Calculated properties

Formula; Symmetry; System; Method; Remark; Result
Ga₃B₃NAs₅; P2; neutral arsenic vacancy defect (site 1 of 3), 24 atoms per supercell, pure elements as reference; PET-OMAD-S (machine-learned potential); -; defect formation energy 0.7 eV
ZrSHCl; R3m; neutral Zr vacancy, 28-atom cell; HLE17; -; "net spin moment of the cell 2 μB; largest spin moment on one atom 0.251 μB"
Ta₃MoN₂; P3m1; phosphorus atom occupying a nitrogen lattice site (next to 6 Ta), 1/8 substitution; GAM; -; density of states within about 0.4 eV of the Fermi level 0.569 states/eV per atom
Mg₃Zn₈Sn; P3m1; neutral magnesium antisite on the zinc site (site 2 of 4), 36 atoms per supercell; r2SCAN+D3(BJ)-ATM; -; density of states within about 0.4 eV of the Fermi level 0.274 states/eV per atom
Fe₄Ni₃; P-1; -; DFT-HSE06; doubtful: the cells may be in different spin or electronic states, so their differences needn't come from the stated change; "density of states within about 0.4 eV of the Fermi level 0.324 states/eV per atom; spin polarisation near the Fermi level -36.17 %; largest spin moment on one atom 3.286 μB"
PbAt2; R-3m; -; rVV10; -; computed smallest direct gap 1.314 eV
SrZnO₂ (strontium zinc oxide); P3₁21; (10-10) face, 16.3 Å slab; DFT-PBEsol; -; ionization energy 4.3 eV
PuOsB₄; Cmmm; ruthenium atom occupying an osmium lattice site, 1/4 substitution; DFT-HSE06; not the ground state; "density of states within about 0.4 eV of the Fermi level 0.115 states/eV per atom; spin polarisation near the Fermi level 17.64 %; net spin moment of the cell 20.05 μB; largest spin moment on one atom 4.419 μB"